Calculated properties

- BrCs2I3Sn(100) slab (Immm), t_film = 5.8 Å: r2SCAN+D3(BJ) electron affinity (EA) 2.8 eV
- strontium dithionate, Cl atom occupying a S lattice site in a sheet, with 25% chlorine: PBEsol (remark: doubtful) electron affinity (EA) 5.5 eV
- F6InRh (C2/m), 2D slab, 1-layer: HSE12 electron affinity (EA) 4.7 eV
- SeSnTeZn, neutral Sn-on-Zn antisite defect in a sheet, 36 atoms/cell: PBEsol (remark: doubtful) electron affinity (EA) 4.8 eV
- ZrSSe (P2/m), sheet, 2 layers: r2SCAN+rVV10 electron affinity (EA) 5.4 eV
- AgBaS2ScSe(110) slab (Cmcm), t_film = 7.7 Å: r2SCAN electron affinity (EA) 2.5 eV
- Y2NBi (P4/nmm), (100) surface, 4.5 Å film: HSEsol electron affinity (EA) 2.6 eV
- Ag2Cl6Hf (P-31m), 2D slab, 2-layer-thick film: LDA electron affinity (EA) 4.7 eV
- InN3Sc2(001) slab (Cmcm), t_film = 9.1 Å: HSE06 electron affinity (EA) 2.0 eV
- BeS3Te2Zn4(11-20) slab (R3m), t_film = 7.9 Å: LDA electron affinity (EA) 3.8 eV
- fergusonite lanthanum niobate(110) slab (C2/c), t_film = 14.6 Å: LDA electron affinity (EA) 1.6 eV
- ordered LaP0.2As0.8(100) slab (Immm), t_film = 4.3 Å: HSE03+SOC (remark: doubtful: this k-mesh is coarse for a metal) electron affinity (EA) 2.4 eV